the transition state of the gas-phase ligand exchange Rh(hfac)(CO)2 + AlCl3 → RhCl(CO)2 + Al(hfac)Cl2, singlet path, step 2 of 2; hfac: hexafluoroacetylacetonate by ωB97X-D3(BJ) -> r(Al–O) for the bond made in the reaction 1.84 Å, Al–O Mayer BO (bond made in the reaction) 0.99
the gas-phase protolysis Al(CH3)2Cl + CH3CH2OH → Al(CH3CH2O)(CH3)2 + HCl by ωB97X-D3(BJ) -> length of the newly formed Al–O bond in the first product 1.70 Å, MBO(Al–O) for the new bond in the first product 1.14, charge on Al in the first product from Hirshfeld population analysis 0.61 e, H-Cl bond length in the second product (bond formed by the reaction) 1.28 Å, Mayer bond order (MBO) of the newly formed H–Cl bond in the second product 0.99
first transition state in the aqueous cleavage of the Al-O bond of Al(OH)2(H2O)-OAl(OH)2(H2O) (a cluster model of Al2O3) by oxalic acid, 3 further explicit waters, etchant at 1 mol/L, a path on which the metal first binds the new group; at this point: Al-O forms by B3LYP-D4/C-PCM -> distance between the central Al and the leaving O 1.797 Å, magnitude of the imaginary vibrational frequency 88 cm-1, interatomic distance r(Al-O) for the developing bond 2.631 Å, forming bond–leaving group bond angle 76 °
intermediate of the gas-phase ligand exchange Rh(acac)(cod) + AlH(CH3)2 → RhH(cod) + Al(acac)(CH3)2, singlet, with both the old and the new bonds; acac: acetylacetonate, cod: 1,5-cyclooctadiene by ωB97X-D3(BJ) -> r(Al–O) for the bond made in the reaction 1.83 Å, Al–O Mayer BO (bond made in the reaction) 0.69